Computed values

| compound | symmetry | system | functional | remark | result |
|---|---|---|---|---|---|
| wurtzite gallium mononitride | P6₃mc, no. 186 | Ca-Fe pair (Ca_Ga–Fe_Ga), charge 0, spin 2, about Cs symmetry, nucleus: Fe with 4 N at 1.82 to 1.95 Å, part of the defect and with the most spin | DFT-HSE06 | - | integrated spin magnetization in the atom's Voronoi volume 3.691 electrons; s-orbital spin population in the atom's PAW sphere 0.019 electrons; atomic p spin population ρp (PAW sphere) 0.077 electrons; d contribution to the site's PAW-sphere spin magnetisation 3.517 electrons |
| c-elemental silicon | - | Au-Li pair (Au_Si–Liᵢ), charge 0, spin 1, about C3v symmetry, nucleus: Si with 4 Si at 2.36 Å, 5.95 Å from the atom with the most spin, mean of 6 alike | DFT-HSE06 | the ground state is unsure | integrated spin magnetization in the atom's Voronoi volume 0.032 electrons; s-orbital spin population in the atom's PAW sphere 0.003 electrons; atomic p spin population ρp (PAW sphere) 0.013 electrons; d contribution to the site's PAW-sphere spin magnetisation 0.001 electrons |
| monoclinic HfO2 | P21/c | N on O's site next to Y on Hf's site, charge -1, spin 1/2, on the O site with 4 Hf at a mean 2.20 Å, about C1 symmetry, nucleus: Hf with 6 O at 2.04 to 2.30 Å and 1 N at 2.15 Å, 2.15 Å from the atom with the most spin | DD-PBE0 on HSE06 geometries | this charge is never the stable one | integrated spin magnetization in the atom's Voronoi volume -0.004 electrons |
| α-germanium | - | Bi-S pair (Bi_Ge–S_Ge), at the measured lattice, charge 0, spin 1/2, about Cs symmetry, nucleus: Ge with 4 Ge at 2.44 to 2.45 Å, 2.44 Å from the atom with the most spin, mean of 2 alike | DD-PBE0 on HSE06 geometries | this charge is never the stable one; sensitive to the k-mesh | integrated spin magnetization in the atom's Voronoi volume 0.060 electrons |
| zinc-blende SiGe | F-43m | Zn on Si's site, an ordered alloy, charge 0, spin 1, about C3v symmetry, nucleus: Ge with 3 Si at 2.37 to 2.40 Å and 1 Zn at 2.46 Å, with the most spin, mean of 3 alike | DFT-HSE06 | probably depends on the cell's size | integrated spin magnetization in the atom's Voronoi volume 0.167 electrons; s-orbital spin population in the atom's PAW sphere 0.009 electrons; atomic p spin population ρp (PAW sphere) 0.098 electrons; d contribution to the site's PAW-sphere spin magnetisation 0.003 electrons |
| 4H-SiC | P63mc | Al on Si's site next to Al on Si's site, 4H polytype, charge -1, spin 1/2, on the hexagonal site of Si and the hexagonal site of Si, about Cs symmetry, nucleus: C with 3 Si at 1.85 to 1.87 Å and 1 Al at 2.01 Å, 3.14 Å from the atom with the most spin, mean of 2 alike | r2SCAN on HSE06 geometries | - | integrated spin magnetization in the atom's Voronoi volume 0.145 electrons |
| hafnon (hafnium(IV) silicate) | - | P-Ti pair (P_Si–Ti_Hf), charge -1, spin 1, about Cs symmetry, nucleus: P with 4 O at 1.51 to 1.56 Å, part of the defect, 3.17 Å from the atom with the most spin | PBEsol on HSE06 geometries | - | integrated spin magnetization in the atom's Voronoi volume 0.007 electrons |
| cubic yttrium sesquioxide | - | Hf-Hf pair (Hf_Y–Hf_Y), charge -1, spin 1/2, on the Y site with 6 O at a mean 2.28 Å and the Y site with 6 O at a mean 2.28 Å, about C1 symmetry, nucleus: Hf with 6 O at 2.01 to 2.20 Å, part of the defect, 3.45 Å from the atom with the most spin | DD-PBE0 on HSE06 geometries | - | integrated spin magnetization in the atom's Voronoi volume 0.001 electrons |
| HfZrO4 | Pc | Pt on Hf's site, polar orthorhombic phase, Hf and Zr in alternate (001) planes, charge -1, spin 1/2, about C1 symmetry, nucleus: Pt with 5 O at 2.02 to 2.20 Å, part of the defect and with the most spin | r2SCAN on HSE06 geometries | - | integrated spin magnetization in the atom's Voronoi volume 0.642 electrons |
| zincblende indium monophosphide | - | Sn-vacancy pair (Sn_In–Va_P), charge +1, spin 1/2, about Cs symmetry, nucleus: P with 4 In at 2.55 to 2.58 Å, 2.55 Å from the atom with the most spin, mean of 2 alike | PBEsol on HSE06 geometries | this charge is never the stable one | integrated spin magnetization in the atom's Voronoi volume 0.047 electrons |
| monoclinic zirconium(IV) oxide | - | Ni incorporated on the Zr sublattice (Ni_Zr), charge 0, spin 1, about C1 symmetry, nucleus: Ni with 6 O at 1.86 to 2.18 Å, part of the defect and with the most spin | PBEsol on HSE06 geometries | a lower, rearranged state exists; not a gapped ground state in this method | integrated spin magnetization in the atom's Voronoi volume 0.914 electrons |
| zincblende gallium monoarsenide | - | Ag incorporated on the Ga sublattice (Ag_Ga), charge -1, spin 1/2, about C1 symmetry, nucleus: Ga with 4 As at 2.42 to 2.46 Å, 2.42 Å from the atom with the most spin | r2SCAN on HSE06 geometries | sensitive to the k-mesh | integrated spin magnetization in the atom's Voronoi volume 0.002 electrons |
| α-aluminum(III) oxide | - | Y-H pair (Y_Al–Hᵢ), charge 0, spin 1/2, about C1 symmetry, nucleus: Y with 6 O at 2.06 to 2.29 Å, part of the defect, 2.78 Å from the atom with the most spin | r2SCAN on HSE06 geometries | this charge is never the stable one | integrated spin magnetization in the atom's Voronoi volume -0.002 electrons |
| hexagonal lanthanum sesquioxide | P-3m1, no. 164 | Cr incorporated on the La sublattice (Cr_La), charge +1, spin 1, about C3v symmetry, nucleus: La with 7 O at 2.33 to 2.69 Å, 3.38 Å from the atom with the most spin, mean of 3 alike | PBEsol on HSE06 geometries | - | integrated spin magnetization in the atom's Voronoi volume 0.007 electrons |
| magnesium monoxide | Fm-3m, no. 225 | Ni incorporated on the Mg sublattice (Ni_Mg), charge +1, spin 1/2, about D4h symmetry, nucleus: Ni with 6 O at 1.94 to 2.13 Å, part of the defect and with the most spin | DFT-HSE06 | - | integrated spin magnetization in the atom's Voronoi volume 0.934 electrons; s-orbital spin population in the atom's PAW sphere 0.005 electrons; atomic p spin population ρp (PAW sphere) 0.001 electrons; d contribution to the site's PAW-sphere spin magnetisation 0.921 electrons |
| beta-trisilicon tetranitride | - | Si-Ti pair (Si_N–Ti_Si), charge +2, spin 3/2, on the N site with 3 Si at a mean 1.74 Å, about Cs symmetry, nucleus: Si with 4 N at 1.72 to 1.79 Å, 3.5 Å from the atom with the most spin, mean of 2 alike | DFT-HSE06 | the ground state is unsure | integrated spin magnetization in the atom's Voronoi volume 0.004 electrons; s-orbital spin population in the atom's PAW sphere 0.002 electrons; atomic p spin population ρp (PAW sphere) 0.002 electrons |
| alpha-quartz SiO2 | P3221 | P on Si's site next to S on O's site, charge 0, spin 1/2, about C1 symmetry, nucleus: Si with 4 O at 1.61 to 1.63 Å, 3.09 Å from the atom with the most spin | r2SCAN on HSE06 geometries | this charge is never the stable one | integrated spin magnetization in the atom's Voronoi volume 0.004 electrons |
| zircon-type ZrSiO₄ | - | F-vacancy pair (F_O–Va_Zr), charge 0, spin 1/2, about C1 symmetry, nucleus: F with 1 Si at 1.62 Å and 1 Zr at 2.48 Å, part of the defect, 3.17 Å from the atom with the most spin | DFT-HSE06 | this charge is never the stable one | integrated spin magnetization in the atom's Voronoi volume 0.001 electrons |
| wurtzite aluminium nitride | - | Tc incorporated on the Al sublattice (Tc_Al), charge -2, spin 2, about Cs symmetry, nucleus: Tc with 4 N at 2.13 to 2.28 Å, part of the defect and with the most spin | DD-PBE0 on HSE06 geometries | - | integrated spin magnetization in the atom's Voronoi volume 2.922 electrons |
| C | Fd-3m | Ag on C's site, charge +1, spin 1, about C3v symmetry, nucleus: Ag with 12 C at 1.89 to 2.59 Å, part of the defect, 1.89 Å from the atom with the most spin | r2SCAN on HSE06 geometries | - | integrated spin magnetization in the atom's Voronoi volume 0.300 electrons |
| rutile SnO2 | P42/mnm | Al on Sn's site next to N on O's site, charge -1, spin 1/2, about C2v symmetry, nucleus: Sn with 5 O at 2.07 to 2.09 Å and 1 N at 2.11 Å, 2.11 Å from the atom with the most spin, mean of 2 alike | r2SCAN on HSE06 geometries | - | integrated spin magnetization in the atom's Voronoi volume -0.006 electrons |
| monoclinic gallium sesquioxide | - | Be-Be pair (Be_Ga–Be_Ga), charge -1, spin 1/2, on the Ga site with 4 O at a mean 1.84 Å and the Ga site with 4 O at a mean 1.84 Å, about Cs symmetry, nucleus: Ga with 6 O at 1.92 to 2.12 Å, 2.12 Å from the atom with the most spin | DFT-HSE06 | - | integrated spin magnetization in the atom's Voronoi volume -0.007 electrons; s-orbital spin population in the atom's PAW sphere -0.003 electrons; atomic p spin population ρp (PAW sphere) -0.006 electrons |